Computed values

amorphous form of InGaZnO4, O atom (bonded to 2 Ga and 1 Zn; to 1 In, 1 Ga and 1 Zn without the defect; 2.76 Å from the defect) at interstitial H (charge -1; as a hydroxyl; nearest metals Zn at 2.3 Å, Ga at 2.3 Å, In at 2.6 Å, Ga at 2.7 Å and Ga at 3.2 Å) by r2SCAN meta-GGA (remark: such values missed their lab check; a learned potential made the glass; it may ionize in a larger cell; metals trap two of the electrons, and in HSE06 such forms are almost never as stable as charge +1; includes a lasting rearrangement of the glass) => ¹⁷O NMR quadrupolar coupling parameter C_Q 4.71 MHz, asymmetry η_Q of the quadrupole coupling tensor 0.59